Crystal; Space group; Theory; Shear modulus [GPa]; Young's modulus [GPa]; Poisson ratio; Density [g/cm³]; Hydrostatic bulk modulus [GPa]; Universal anisotropy index
tetragonal FePdPtAu; P4mm; r²SCAN; 48.0; 132; 0.38; 15.2; 184; 0.93
tetragonal La3AuGa2; P4/mmm; r²SCAN; 17.2; 47.1; 0.37; 7.76; 58.6; 3.6
triclinic ordered Hf0.75Zr0.25O2; P1; r²SCAN; 115; 294; 0.28; 9.33; 218; 0.18
tetragonal MnRh2Pt; P4/mmm; r²SCAN; 114; 291; 0.28; 13.4; 222; 0.58
tetragonal Mg2Ir5GaB2; P4/mbm; r²SCAN; 120; 308; 0.28; 14.1; 236; 0.12
rhombohedral Bi2MgS4; R-3m; r2SCAN+rVV10; 23.4; 58.8; 0.25; 5.69; 35.8; 1.1
triclinic C18H18Cu3N18Na2O6; P-1; r2SCAN+rVV10; 6.3; 16.5; 0.31; 1.96; 13.2; 4.3
tetragonal Pd2Pt9Ag; P4/mmm; r²SCAN; 64.5; 178; 0.38; 18.8; 239; 0.59
orthorhombic Y2ScTe; Amm2; r2SCAN+rVV10; 35.6; 89.2; 0.25; 5.32; 59.9; 0.61
rhombohedral MnPd12Cu6; R-3; r²SCAN; 49.4; 135; 0.37; 10.8; 172; 2.1
rhombohedral RbLi2BiCl6; R-3; r2SCAN+rVV10; 8.4; 21.5; 0.29; 2.96; 16.4; 1.0
Ti2Co; I4/mmm; r²SCAN; 78.6; 198; 0.26; 5.93; 138; 0.15